First-principles data

We ran r2SCAN+rVV10 on rev-vdW-DF2 geometries on an ordered monolayer of the thiol C12H10S (R-SH → RS* + H*, R = biphenyl-4-yl, H* on a surface anion) on pristine AlN(101̄0) (remark: not checked against measurements; a small difference, which magnifies errors) and found that its incremental reaction energy per added molecule (2.59 → 3.24 nm⁻², negative if exothermic) is -4.0 eV and its incremental reaction energy per added molecule (3.24 → 4.32 nm⁻², negative if exothermic) is -3.4 eV. When an ordered monolayer of the phosphonic acid C8H19O3P (R-PO(OH)2 → RPO3H* + H*, R = octyl, H* on a surface anion) on bare tetragonal SrTiO3(001), TiO2-ended is calculated with rev-vdW-DF2 (remark: not checked against measurements; a small difference, which magnifies errors), the incremental reaction energy per added molecule (2.20 → 3.30 nm⁻², negative if exothermic) is -4.0 eV. When an ordered monolayer of the phosphonic acid C10H6F17O3P (R-PO(OH)2 → RPO3H* + H*, R = 1H,1H,2H,2H-perfluorodecyl, H* on a surface anion) on bare (001)-oriented monoclinic ZrO₂ surface is calculated with rev-vdW-DF2 (remark: not checked against measurements; the surface may rebuild to a lower form; a small difference, which magnifies errors; at one density or more, protons moved, so the layer isn't quite the equation's product; at one density or more, includes a rearrangement of the surface), the incremental reaction energy per added molecule (2.48 → 3.73 nm⁻², negative if exothermic) is -3.3 eV. We ran BEEF-vdW on rev-vdW-DF2 geometries on an ordered monolayer of the phosphonic acid C2H7O3P (R-PO(OH)2 → RPO3H* + H*, R = ethyl, H* on a surface anion) on bare rutile TiO2(110) (remark: not checked against measurements; sensitive to the slab's thickness; a small difference, which magnifies errors; at one density or more, protons moved, so the layer isn't quite the equation's product) and found that its incremental reaction energy per added molecule (2.61 → 3.49 nm⁻², negative if exothermic) is -1.1 eV.